First-principles data

When slip by 1/2[1-10] on the (111) plane in InSb [F-43m] (glide-set slip) is calculated with DFT (r2SCAN), the Burgers vector magnitude of the slip is 4.635 angstrom.
When osmium on the gallium site (Os_Ga) in alpha-GaN (net spin moment: 1 μB for charge +2, 0 μB for charge +1) is calculated with DD-r2SCAN (remark: such barriers missed their lab check, and real ones can be far lower), the ΔE_b for electron capture, q = +2 (classical, from potential energy curves along the configuration coordinate) is 1.81 eV, the E_b (Marcus), electron capture, q = +2 is 1.76 eV and the Marcus barrier for valence-band hole capture by the +1 charge state is 0.25 eV.
When a free-standing (101) film of 5 cation layers cut from tetragonal (P42/nmc) ZrO2 (indexed on a 3.6 × 3.6 × 5.2 Å cell, at +3% biaxial strain, bare) is calculated with r2SCAN+rVV10 (remark: the same calculation in HSE06 missed its lab check; it may have no barrier to the lower form; only metastable; the k-mesh can miss a band edge), the mean bulk-based ionization potential (IP) of the top and bottom surfaces is 7.36 eV.
When the gas-phase abstraction ScBr3 + H → ScBr2 + HBr is calculated with ωB97X-D3(BJ), the activation entropy at 298 K and 1 bar relative to the separated reactants on the doublet surface is -69.0 J/(mol K) and the ZPE correction to the doublet barrier height measured from the isolated reactants is 13.6 kJ/mol.
We ran HSE06 on r2SCAN geometries on a Zn atom (bonded to 3 O and 1 H; to 4 O without the defect; 1.69 Å from the defect) at an O vacancy holding two H (charge 0; as two H on metals; the missing O was bonded to 1 Ga and 3 Zn; nearest metals Zn at 1.7 Å, Zn at 1.9 Å, Zn at 1.9 Å, Ga at 2.4 Å and In at 3.5 Å) in a-InGaZnO (In:Ga:Zn = 1:2:1) (remark: such values missed their lab check; a learned potential made the glass; includes a lasting rearrangement of the glass) and found that its C_Q(⁶⁷Zn) is 24.6 MHz.
We ran CCSD(T)//ωB97X-D3(BJ) on the electron-induced dipolar dissociation of gaseous SiHClBrI into H⁻ and SiClBrI⁺ (remark: not checked against measurements) and found that its 0 K thermochemical threshold energy is 10.51 eV.
When an O atom (bonded to 2 In and 1 Zn at 1.90 to 2.15 Å) in a-InGaZnO (In:Ga:Zn = 3:1:1) (defect-free, melt-quenched sample 4) is calculated with HSE06 on r2SCAN geometries (remark: such values missed their lab check; a learned potential made the glass), the ¹⁷O quadrupolar coupling constant C_Q is 5.09 MHz.
When an O vacancy near the interface of amorphous HfO2 on amorphous In3GaZn2O8 (2.9 Å into the amorphous In3GaZn2O8 from interface 1, at a site bonded to 2 Ga + 2 In) is calculated with TASK (remark: one site in one model; the glass itself may hold the carrier; includes a wider rearrangement of the stack; not converged with the cell's size; a lower structure may be missing; the same calculation in HSE06 missed its lab check), the ε(+2/0) − E_VBM, a-In3GaZn2O8 is 2.02 eV.